Within HSE06, a cobalt-on-aluminum substitution in ordered Ga0.875Al0.125As (space group F-43m) (ordered alloy) (remark: spin-orbit coupling matters here, and is left out; may be too deep; less sure for a partly filled d or f shell; this method missed its lab check) is found to have a (0/-) thermodynamic transition level above the valence band edge of 0.18 eV and a (0/-) thermodynamic transition level below the conduction band edge of 1.30 eV.

A nickel-on-yttrium substitution in cubic yttrium(III) oxide (6-fold O-coordinated Y site, mean distance 2.28 Å, total magnetic moment 1 μB for q = 0 and 2 μB for q = -1) was studied in HISS (remark: this method missed its lab check), where its (0/-) thermodynamic transition level above the valence band edge equals 1.58 eV and its (0/-) thermodynamic transition level below the conduction band edge equals 4.84 eV.

Within r2SCAN, a rhodium-on-gallium substitution in cubic gallium monoarsenide (ground-state structure at each charge state q) (remark: the spin is unsure) is found to have a (0/-) thermodynamic transition level above the valence band edge of 0.56 eV, a ∂(ε(0/-1) − E_VBM)/∂P of 10 meV/GPa and a pressure coefficient of the (0/-1) transition level relative to the conduction band, as depth below the CBM of 100 meV/GPa.

P on N's site next to a vacancy of Ga in wurtzite GaN (space group P63mc) (net spin 1 μB at charge 0 and 0 μB at charge -1) was studied in HSE06 (remark: the same atoms are lower as another defect; it has rearranged away from the named sites; one charge would lose its carrier to a band), where its (0/-) thermodynamic transition level above the valence band edge equals 3.45 eV and its (0/-) thermodynamic transition level below the conduction band edge equals -0.24 eV.

A silver-on-gallium substitution in ordered Ga0.75Al0.25P (space group P-43m) (ordered alloy) was studied in r²SCAN with HSE06 band edges (remark: less sure for a partly filled d or f shell; may be too deep; a charge may not be stable), where its (+/0) thermodynamic transition level above the valence band edge equals 0.11 eV and its (+/0) thermodynamic transition level below the conduction band edge equals 2.18 eV.

The vacancy-carbon pair (V_O–C_Al) in corundum (aluminium oxide) (overall spin moment 0 μB when the defect charge is +1, 1 μB when it is 0, metastable arrangement when it is +1) was studied in r2SCAN (remark: it has rearranged away from the named sites; one charge is never the lowest (negative U); this method missed its lab check), where its (+/0) thermodynamic transition level above the valence band edge equals 3.03 eV and its (+/0) thermodynamic transition level below the conduction band edge equals 4.12 eV.

A carbon-on-oxygen substitution in cubic dysprosium(III) oxide was studied in DD-RSH-CAM (remark: an unsure finite-size correction; the host's gap may be too wide; 4f levels left out), where its (6+/4+) thermodynamic transition level above the valence band edge equals 2.43 eV and its (6+/4+) thermodynamic transition level below the conduction band edge equals 4.29 eV.

Within G0W0 from r²SCAN + r²SCAN relaxation energies, a boron-on-phosphorus substitution in ordered In0.5Al0.5P (space group P-4m2) (remark: not converged with the cell's size; not checked against measurements) is found to have a (0/-) thermodynamic transition level above the valence band edge of 0.67 eV and a (-/2-) thermodynamic transition level above the valence band edge of 1.17 eV.

Within r2SCAN, Ge on Cd's site in zinc-blende CdTe (space group F-43m) (net spin 1 μB at charge +1 and 0 μB at charge 0) (remark: this method missed its lab check) is found to have a (+/0) thermodynamic transition level above the valence band edge of 0.51 eV and a (+/0) thermodynamic transition level below the conduction band edge of 0.66 eV. As measured, CdTe (F-43m) has a defect level below the conduction band of 0.95 eV (for Ge, deep donor, Cd site).

Within DD-RSH-CAM, the tungsten interstitial in BiSbTe3 (space group P2/m) (ordered alloy) (remark: an unsure finite-size correction; a lower state may be missing; spin-orbit coupling matters here, and is left out; less sure for a partly filled d or f shell; this method missed its lab check) is found to have a (3+/2+) thermodynamic transition level above the valence band edge of 0.33 eV, a (3+/2+) thermodynamic transition level below the conduction band edge of 0.14 eV, a (2+/0) thermodynamic transition level above the valence band edge of 0.38 eV and a (2+/0) thermodynamic transition level below the conduction band edge of 0.09 eV.

Within DD-r²SCAN, the vacancy-magnesium pair (V_O–Mg_In) in bixbyite indium sesquioxide (space group Ia-3) (In site with 6 O ligands, mean bond length 2.19 Å, net spin moment 1 μB when the charge is +2 and 0 μB when it is +1, metastable geometry at charge +1) (remark: the host itself traps this carrier about as well) is found to have a (2+/+) thermodynamic transition level above the valence band edge of 0.71 eV and a (2+/+) thermodynamic transition level below the conduction band edge of 2.81 eV.

Within HISS, a nickel-on-titanium substitution in tetragonal strontium titanium oxide (total magnetic moment 1 μB for q = -1 and 2 μB for q = -2) (remark: one charge is never the lowest (negative U); depends on the cell's size; may include a distortion of the host itself; this method missed its lab check) is found to have a (-/2-) thermodynamic transition level above the valence band edge of 1.06 eV and a (-/2-) thermodynamic transition level below the conduction band edge of 3.00 eV.

Within DD-r²SCAN, Pd on Sn's site in rutile SnO2 (space group P42/mnm) (net spin 0 μB at charge 0 and 1 μB at charge -1) is found to have a (0/-) thermodynamic transition level above the valence band edge of 3.16 eV and a (0/-) thermodynamic transition level below the conduction band edge of 0.83 eV.

The zinc-iron pair (Zn_Ga–Fe_Ga) in monoclinic gallia (ground-state structure at each charge state q) was studied in HSE06 (remark: not checked against measurements), where its (0/-) thermodynamic transition level above the valence band edge equals 1.29 eV, its ∂(ε(0/-1) − E_VBM)/∂P equals 21 meV/GPa and its pressure coefficient of the (0/-1) transition level relative to the conduction band, as depth below the CBM equals 26 meV/GPa.

A platinum-on-gallium substitution in ordered Ga0.125Al0.875N (space group Cm) (ordered alloy) was studied in r²SCAN with HSE06 band edges (remark: spin-orbit coupling matters here, and is left out; less sure for a partly filled d or f shell; the host's gap may be too narrow), where its (2+/+) thermodynamic transition level above the valence band edge equals 0.78 eV, its (2+/+) thermodynamic transition level below the conduction band edge equals 4.45 eV, its (+/0) thermodynamic transition level above the valence band edge equals 1.71 eV, its (+/0) thermodynamic transition level below the conduction band edge equals 3.52 eV, its (0/-) thermodynamic transition level above the valence band edge equals 2.99 eV and its (0/-) thermodynamic transition level below the conduction band edge equals 2.24 eV.

Within HSE06, the hydrogen-titanium pair (H_i–Ti_Si) in β-trisilicon tetranitride (ground-state structure at each charge state q) (remark: not checked against measurements) is found to have a (0/-) thermodynamic transition level above the valence band edge of 2.99 eV, a ∂(ε(0/-1) − E_VBM)/∂P of -5 meV/GPa and a pressure coefficient of the (0/-1) transition level relative to the conduction band, as depth below the CBM of 19 meV/GPa.

Mo interstitial in a-GeS2 (average of the lowest-energy sites of the cells) was studied in r²SCAN+rVV10 on r²SCAN geometries (remark: not checked against measurements; a learned potential made the glass; the guest binds to a flaw of the glass in some cells), where its (+/0) thermodynamic transition level above the valence band edge equals 0.36 eV.

Within rev-vdW-DF2, oxygen ad-atom on a free-standing SnO sheet one layer thick (remark: at one charge the adatom has sunk in, nearly as a split interstitial; one charge is never the lowest in HSE06 (negative U); such values missed their lab check) is found to have a (-/2-) thermodynamic transition level above the valence band edge of 1.93 eV, a (-/2-) thermodynamic transition level below the conduction band edge of 1.12 eV and an ε(-1/-2) vs. vacuum of -3.66 eV.

C on O's site next to Si on Zr's site in monoclinic ZrO2 (space group P21/c) (in its lowest form at each charge) was studied in DD-r²SCAN (remark: its two charges lie on unlike sites or axes; not checked against measurements), where its (2+/2-) thermodynamic transition level above the valence band edge equals 3.85 eV, its ∂(ε(+2/-2) − E_VBM)/∂P equals 25 meV/GPa and its pressure coefficient of the (+2/-2) transition level relative to the conduction band, as depth below the CBM equals -23 meV/GPa.

The zirconium-magnesium pair (Zr_Al–Mg_Al) in wurtzite aluminium nitride (ground-state structure at each charge state q) was studied in HSEsol (remark: not checked against measurements), where its (0/-) thermodynamic transition level above the valence band edge equals 5.04 eV, its ∂(ε(0/-1) − E_VBM)/∂P equals 9 meV/GPa and its pressure coefficient of the (0/-1) transition level relative to the conduction band, as depth below the CBM equals 34 meV/GPa.

Within HSE06, C on Si's site next to Sn on Si's site in alpha-quartz SiO2 (space group P3221) (in its lowest form at each charge) (remark: its two charges lie on unlike sites or axes; not checked against measurements) is found to have a (+/0) thermodynamic transition level above the valence band edge of 0.96 eV, a ∂(ε(+1/0) − E_VBM)/∂P of -110 meV/GPa and a pressure coefficient of the (+1/0) transition level relative to the conduction band, as depth below the CBM of 215 meV/GPa.

Fe interstitial in a-Si3N4 (average of the lowest-energy sites of the cells) was studied in r2SCAN (remark: not checked against measurements; a learned potential made the glass; the guest binds to a flaw of the glass in some cells; charge or spin leaves the guest in some cells; inside a band), where its (3+/2+) thermodynamic transition level above the valence band edge equals -0.38 eV.

Within HSEsol, the tantalum-lutetium pair (Ta_Hf–Lu_Hf) in monoclinic hafnium dioxide (space group P21/c) (ground-state structure at each charge state q) (remark: not checked against measurements) is found to have a (+/0) thermodynamic transition level above the valence band edge of 0.25 eV, a ∂(ε(+1/0) − E_VBM)/∂P of 6 meV/GPa and a pressure coefficient of the (+1/0) transition level relative to the conduction band, as depth below the CBM of 6 meV/GPa.

Within HISS, a niobium-on-gallium substitution in zinc-blende gallium monophosphide (total magnetic moment 2 μB for q = 0 and 1 μB for q = -1) (remark: the spin is unsure; this method missed its lab check) is found to have a (0/-) thermodynamic transition level above the valence band edge of 2.49 eV and a (0/-) thermodynamic transition level below the conduction band edge of 0.05 eV.